rev-vdW-DF2 predicts that scission of surface-bound HCOOH into surface-bound HCO and OH on Ru(0001) (remark: this method missed its lab check) has an activation barrier relative to the adsorbed reactant of 0.26 eV and a transition-state level on the energy profile, with the gas-phase reactant as zero of -0.58 eV.